Computed values

We ran DFT (r2SCAN) on MnIr3 (P6_3/mmc) and found that its abs(m_spin) on Mn (SOC) is 3.32 μ_B and its abs(m_spin) on Ir (SOC) is 0.15 μ_B.
We ran r²SCAN+rVV10 on TaNi2Se6 (C2/m) and found that its abs(m_spin) on Ni (SOC) is 0.34 μ_B and its total spin mag. moment incl. SO coupling is 0.86 μB per formula unit.
We ran DFT (r2SCAN) on GdBi2O4F (P4/mmm) and found that its abs(m_spin) on Gd (SOC) is 6.85 μ_B.
When KAmSiSe4 (P2_1) is calculated with r²SCAN+rVV10, the abs(m_spin) on Am (SOC) is 5.81 μ_B and the total spin mag. moment incl. SO coupling is 5.86 μB per formula unit.
We ran r²SCAN+rVV10 on ordered CoTeBr0.5Cl0.5 (Pmm2) and found that its abs(m_spin) on Co (SOC) is 0.52 μ_B.
When Tl2AgMnBr5 (Cmc2_1) is calculated with r²SCAN+U+rVV10, the abs(m_spin) on Mn (SOC) is 4.58 μ_B.
When TlMnNpTe3 (P21/m) is calculated with r²SCAN+rVV10, the abs(m_spin) on Mn (SOC) is 4.22 μ_B and the abs(m_spin) on Np (SOC) is 3.64 μ_B.
When Fe5PdPt6 (Cmmm) is calculated with DFT (r2SCAN), the abs(m_spin) on Pd (SOC) is 0.32 μ_B, the abs(m_spin) on Pt (SOC) is 0.43 μ_B and the total spin mag. moment incl. SO coupling is 19.13 μB per formula unit.